- gaseous GeH2(NMe2), name: (dimethylamido)dihydridogermanium: G0W0@ωB97X-D3(BJ)//ωB97X-D3(BJ) (remark: not checked against measurements) binding energy of occupied level 7, counted from the highest, with levels of like energy grouped 13.4 eV, binding energy of occupied level 8, counted from the highest, with levels of like energy grouped 14.1 eV, binding energy of occupied level 9, counted from the highest, with levels of like energy grouped 15.3 eV, binding energy of occupied level 10, counted from the highest, with levels of like energy grouped 15.5 eV, binding energy of occupied level 11, counted from the highest, with levels of like energy grouped 15.7 eV, binding energy of occupied level 12, counted from the highest, with levels of like energy grouped 17.5 eV